Simulation summary

hexagonal zirconium mononitride (P63/mmc), zirconium-site hafnium, 25% Hf substitution / r2SCAN / density of electronic states g(E) within roughly 0.4 eV on either side of the Fermi level: 0.271 states/eV per atom
trigonal NbWSe2Te2 (P3m1), tungsten-site vanadium, site fraction 1/4 / PBE (remark: doubtful) / density of electronic states g(E) within roughly 0.4 eV on either side of the Fermi level: 0.582 states/eV per atom
ZrMoSe4 (P-6m2), Sb substituting for Se (next to 3 Zr), 1 in 16 / rVV10 / density of electronic states g(E) within roughly 0.4 eV on either side of the Fermi level: 0.344 states/eV per atom
rhombohedral ordered Sn0.5Ge0.25Si0.25 (R3m), germanium-site antimony, 14.3% Sb substitution / TPSS / density of electronic states g(E) within roughly 0.4 eV on either side of the Fermi level: 0.223 states/eV per atom
rock-salt TiN (Fm-3m), P substituting for N, 1 in 16 / PBEsol / density of electronic states g(E) within roughly 0.4 eV on either side of the Fermi level: 0.406 states/eV per atom
hexagonal niobium tungsten selenide (NbWSe4) (P-6m2) / r2SCAN+D3(BJ) / density of electronic states g(E) within roughly 0.4 eV on either side of the Fermi level: 0.375 states/eV per atom
hexagonal molybdenum mononitride (P63/mmc) / PBEsol / density of electronic states g(E) within roughly 0.4 eV on either side of the Fermi level: 0.447 states/eV per atom
monoclinic tantalum hafnium manganese antimonide (Ta3HfMn2Sb2) (Pm) / r2SCAN / density of electronic states g(E) within roughly 0.4 eV on either side of the Fermi level: 0.652 states/eV per atom / spin polarization near EF: -1.27 % / maximum spin magnetic moment on a single atom: 3.002 μB
tetragonal ordered CoAl0.5Ga0.5 (P4/mmm) / LDA / density of electronic states g(E) within roughly 0.4 eV on either side of the Fermi level: 0.480 states/eV per atom / ΔH_mix relative to CoGa (Pm-3m) and CoAl (Pm-3m): -4.069 meV/atom
orthorhombic PtAuSn8 intermetallic (C222) / PBE (remark: doubtful) / density of electronic states g(E) within roughly 0.4 eV on either side of the Fermi level: 0.415 states/eV per atom
tetragonal tantalum tungsten oxide (TaWO4) (I41md) / PBEsol / density of electronic states g(E) within roughly 0.4 eV on either side of the Fermi level: 0.314 states/eV per atom
hexagonal rhenium diboride / AM05 / density of electronic states g(E) within roughly 0.4 eV on either side of the Fermi level: 0.211 states/eV per atom
orthorhombic Mo3Al intermetallic (Immm) / r2SCAN+rVV10 / density of electronic states g(E) within roughly 0.4 eV on either side of the Fermi level: 0.671 states/eV per atom
CsScCl3 (Pm-3m) / SCAN / density of electronic states g(E) within roughly 0.4 eV on either side of the Fermi level: 0.531 states/eV per atom
ScAgGe (P31m) / PBEsol / density of electronic states g(E) within roughly 0.4 eV on either side of the Fermi level: 0.249 states/eV per atom
NiAs-type PtSb (P63/mmc) / PBE / density of electronic states g(E) within roughly 0.4 eV on either side of the Fermi level: 0.490 states/eV per atom
cubic Ca6SiGeN2 (Fm-3m) / r2SCAN / density of electronic states g(E) within roughly 0.4 eV on either side of the Fermi level: 0.653 states/eV per atom / GH: 41.69 GPa / E_Hill: 102.0 GPa / ΔH_mix relative to Ca3GeN (Pm-3m) and Ca3SiN (Pm-3m): 0.005 meV/atom / Poisson's ratio from the Hill-averaged bulk and shear moduli: 0.224 / longitudinal wave velocity of the polycrystalline aggregate: 6.475 km/s
hexagonal zirconium molybdenum sulfide (ZrMoS4) (P-6m2), neutral molybdenum-on-zirconium antisite defect, periodic cell with 24 atoms / LAK / density of electronic states g(E) within roughly 0.4 eV on either side of the Fermi level: 0.291 states/eV per atom
C15 CaAl2 (Fd-3m) / PBE+D3(BJ) / density of electronic states g(E) within roughly 0.4 eV on either side of the Fermi level: 0.515 states/eV per atom
LiPd2Sn (Fm-3m), Zn substituting for Li, 1 in 8 / PBEsol / density of electronic states g(E) within roughly 0.4 eV on either side of the Fermi level: 0.402 states/eV per atom
rhombohedral ScTiBiAlO6 (R3) / PBEsol / density of electronic states g(E) within roughly 0.4 eV on either side of the Fermi level: 0.287 states/eV per atom / spin polarization near EF: 19.18 % / maximum spin magnetic moment on a single atom: 0.134 μB
Hf2Pd (I4/mmm), neutral Hf vacancy, 27-atom cell / PBEsol / density of electronic states g(E) within roughly 0.4 eV on either side of the Fermi level: 0.836 states/eV per atom
CrB-type YbSi, neutral vacant ytterbium site, periodic cell with 32 atoms / PBEsol (remark: doubtful: the average over energy may be far from the value at the Fermi level itself, and can even change the other way) / density of electronic states g(E) within roughly 0.4 eV on either side of the Fermi level: 5.956 states/eV per atom
hexagonal cobalt aluminide (10-10) surface (P63/mmc), d_slab = 7.0 Å / PBEsol (remark: doubtful: the cells may differ in a second way, such as a distortion that only some of them made, so their differences needn't come from the stated change) / density of electronic states g(E) within roughly 0.4 eV on either side of the Fermi level: 0.939 states/eV per atom / spin polarization near EF: -22.40 % / maximum spin magnetic moment on a single atom: 0.656 μB